First-principles data

ZrWN2 (P3), neutral Zr vacancy (6-fold site), 36-atom cell | DFT-PBEsol | avg. 1NN radial relaxation around the defect (+ outward, − inward) 0.000 angstrom | maximum displacement of a host atom from its unrelaxed position 0.097 angstrom
Hg<sub>2</sub>ZnTeS<sub>2</sub> (Cm), neutral Hg on the Te site, 30-atom cell | DFT-r2SCAN | avg. 1NN radial relaxation around the defect (+ outward, − inward) 0.099 angstrom | maximum displacement of a host atom from its unrelaxed position 0.274 angstrom
In3Ga3As5Sb (P3m1), neutral Ga vacancy (site 1 of 3), 36-atom cell | DFT-r2SCAN | avg. 1NN radial relaxation around the defect (+ outward, − inward) -0.093 angstrom | maximum displacement of a host atom from its unrelaxed position 0.316 angstrom
rock-salt rubidium bromide (Fm-3m), neutral Rb monovacancy, 32-atom cell | DFT-PBEsol | avg. 1NN radial relaxation around the defect (+ outward, − inward) 0.113 angstrom | maximum displacement of a host atom from its unrelaxed position 0.113 angstrom